First-principles data

r2SCAN+rVV10 gives the reaction Ga(C2H5)2* → GaC2H5* + H* + C2H4(g) (β-hydride elimination; the group's β H atom goes to a surface Al atom that is three or more bonds from its site) at two bonded surface atoms (Al-H and As-Ga(C2H5)2) on otherwise bare AlAs(110) (1.36 nm² supercell) a H-Al distance at the transition state (a bond that the reaction forms) of 1.92 Å, a C-H distance at the transition state (a bond that the reaction breaks) of 1.66 Å, a Ga-C distance at the transition state (a bond that the reaction breaks, shorter of two) of 2.10 Å, a Ga-C distance at the transition state (a bond that the reaction breaks, longer of two) of 2.42 Å and a lower bound on the transition state's imaginary frequency of 693 cm-1.